Within r2SCAN+rVV10, a surface Ga atom (bonded to 4 O, and to N of the adsorbate; 1.0 Å below the adsorbate-free surface's top heavy atom) beside the adsorbed product of the step O-H* + Hf(NMe2)4 → O-Hf(NMe2)3* + HNMe2 on non-crystalline InGaZnO₄ carrying 6.9 OH per nm² of surface (θ = 0.86 nm⁻²) (remark: one small patch, and a learned potential made the glass; the surface is metastable, as it has a lower form; the product may have lower forms) is found to have a shortest bond length Ga-O of 1.86 Å, a longest bond length Ga-O of 2.04 Å and a bond length Ga-N (to the adsorbate) of 1.99 Å.